Calculated properties

* monoclinic Hg$_{11}$CdS$_{12}$ in #6: HSE06 (remark: doubtful: it includes the strain energy of another functional's geometry) ΔH$_{mix}$ relative to CdS (R3m) and HgS (R3m) 0.091 meV per atom